DFT results

Formula & Symmetry & System & Method & Remark & Top optical phonon [cm⁻¹] \\
\hline
Mg$_3$CdZn$_2$Se$_6$ & P3m1 & - & PBEsol & without LO-TO splitting & 322 \\
MgHgS$_2$ & R$\bar{3}$m & +0.5% biaxial strain in the (0001) plane & PBEsol & without LO-TO splitting & 381 \\